| Crystal | System | Functional | Remark | Result |
|---|---|---|---|---|
| low-cristobalite SiO2(101) with 4.9 single silanol groups per square nanometre | reaction O-SiHMe2* + O3 → O-SiMe2(OOOH)* (oxidant's insertion; following O-H* + SiH2Me2 → O-SiHMe2* + H2; the grafted Si is bonded to one O of the surface), 1.63 nm² cell | HSE06-D3(BJ)//r²SCAN+rVV10 | not checked against measurements; one determinant describes ozone poorly | activation barrier (from the adsorbed state) 0.20 eV; transition-state energy (relative to the separated reactants) -0.07 eV; reverse barrier 3.79 eV; overall barrier (largest rise from any state to a later one) 0.20 eV |
| cubic diamond (C) | Se on a lattice site (SeC), net spin 0 μB at charge 0 and 1 μB at charge -1, in a metastable form at charge 0 | HISS | such values missed their lab check | relaxation energy (charge 0, from the geometry of charge -1) 0.44 eV; Huang Rhys factor (charge 0, from the geometry of charge -1) 5.5; effective phonon energy (charge 0, along the 0/-1 configuration coordinate) 79 meV; relaxation energy (charge -1, from the geometry of charge 0) 0.25 eV; Huang Rhys factor (charge -1, from the geometry of charge 0) 4.2; effective phonon energy (charge -1, along the 0/-1 configuration coordinate) 59 meV |
| reaction Al(CH3CH(CH2)CH3)(Me-amd)* → Al(CH3CH(CH2)CH3)* + Me-amd* on Al/Cu-terminated θ-CuAl2(101) | Me-amd: N,N'-dimethylacetamidinate | r²SCAN+rVV10//rev-vdW-DF2 | the same calculation in rev-vdW-DF2 missed its lab check; DFT didn't follow the whole path | activation barrier from the adsorbed reactant 0.93 eV |
| cubic BAs | H interstitial defect adjacent to Si on the As site (H_{i}–Si_{As}), charge 0, Cs symmetry, local vibrational mode: the 9th highest of 9, in a phonon gap | r2SCAN | - | share of the mode's kinetic energy (on a nearby As, the 3rd highest in share of 3 such) 0.03; angle of the motion from a ⟨110⟩ direction (for the defect's Si) 7 degrees |